Crystal; Space group; System; Functional; Computed band gap [eV]
B19 WIr; Pmma; under +2.25% shear between [001] and [100]; r2SCAN; 0.00